* amorphous Al2O3 with 7.2 OH per nm², H2O adsorbed on a full inhibitor layer of (dimethylamino)trimethylsilane (bound by SiMe3(NMe2) + H* → SiC3H9* + C2H7N; 2.7 per nm²), 1.11 nm² cell: HSE06-D3(BJ)//r²SCAN+rVV10 (remark: r2SCAN+rVV10 missed its lab check on layers' densities and losses; one patch of a glass that a learned potential made; the slab has a lower form) energy of molecular adsorption, with negative values meaning bound -0.75 eV
* a-Si3N4 with an areal density of 4.3 per nm² for NH2 and 4.3 per nm² for NH, Mo(CO)6 adsorbed on a full inhibitor layer of benzotriazole (bound by benzotriazole + NH2* → C6H4N3* + NH3; 3.4 per nm²), less one molecule per cell,, 1.16 nm² cell: ωB97M-V//r²SCAN+rVV10 (remark: not checked against measurements; one patch of a glass that a learned potential made; the slab has a lower form) energy of molecular adsorption, with negative values meaning bound -0.78 eV
* a-HfO2 with a surface OH coverage of 6.7 per nm², bis(ethylcyclopentadienyl)ruthenium adsorbed on a full inhibitor layer of (dimethylamino)trimethylsilane (bound by SiMe3(NMe2) + H* → SiC3H9* + C2H7N; 2.5 per nm²), less one molecule per cell,, 1.19 nm² cell: ωB97M-V//r²SCAN+rVV10 (remark: not checked against measurements; one patch of a glass that a learned potential made) energy of molecular adsorption, with negative values meaning bound -1.22 eV
* clean TiN(100), MoO2Cl2 adsorbed on a full inhibitor layer of benzenethiol (bound by PhSH → C6H5S* + ½ H2; 2.8 per nm²), less one molecule per cell,, 1.78 nm² cell: r²SCAN+rVV10 (remark: not checked against measurements; its electronic state is in doubt) energy of molecular adsorption, with negative values meaning bound -4.02 eV
* bare Ru(0001), HfCl4 adsorbed on a full inhibitor layer of 2,2,6,6-tetramethyl-3,5-heptanedione (enol) (bound by Hthd → C11H19O2* + ½ H2; 1.9 per nm²), less one molecule per cell,, 1.57 nm² cell: rev-vdW-DF2//r²SCAN+rVV10 (remark: not checked against measurements) energy of molecular adsorption, with negative values meaning bound -2.47 eV
* (101)-oriented α-cristobalite SiO2 with single ≡Si–OH groups at a surface concentration of 4.9 nm⁻², (dimethylamino)trimethylsilane adsorbed, 1.63 nm² cell: rev-vdW-DF2//r²SCAN+rVV10 (remark: not checked against measurements) energy of molecular adsorption, with negative values meaning bound -0.97 eV
* clean (110) facet of W, methanesulfonic acid adsorbed, 1.13 nm² cell: r²SCAN+rVV10 (remark: a lower, reacted state exists) energy of molecular adsorption, with negative values meaning bound -1.20 eV
* Cl-passivated Si(100)-2×1 with each dimer atom bonded to one Cl, Ge2H6 adsorbed, 1.18 nm² cell: ωB97M-V//r²SCAN+rVV10 (remark: not checked against measurements) energy of molecular adsorption, with negative values meaning bound -0.29 eV
* clean (110) facet of Mo, H2 adsorbed on a full inhibitor layer of methoxytrimethylsilane (bound by SiMe3(OMe) → SiC4H11O* + ½ H2; 2.6 per nm²), 1.54 nm² cell: optB88-vdW//r²SCAN+rVV10 (remark: r2SCAN+rVV10 missed its lab check on layers' densities and losses; the adsorbed molecule has a nearly broken bond) energy of molecular adsorption, with negative values meaning bound -0.35 eV